formula & symmetry & case & theory & result \\
\hline
(100)-oriented Cu$_2$Pt surface & I4/mmm, tetragonal & d$_{slab}$ = 6.9 Å & PET-OMat-S (machine-learned potential) & surface energy 1.81 J/m2 \\
HfZr2N3 & P-3m1 & neutral N interstitial, 24-atom cell, from the pure elements & PBEsol & formation energy 2.88 eV \\